Calculations on the 1L-arsenene/Zn(10-10) interface with r2SCAN+rVV10 yield a vacuum level change (sheet-covered minus bare surface) of -0.041 eV.